Within r2SCAN+rVV10, the (001) surface of DySBr (Pmmn) (ending in Br over Dy, from the bulk band edges) (remark: 4f levels left out) is found to have an ionization energy of 7.14 eV.
Within r2SCAN, the (0001) face of Sc2S3 (discandium trisulfide) (No. 148) (outermost layer half a plane of Sc, subsurface 3 S, from the bulk band edges) is found to have an electron affinity of 2.68 eV.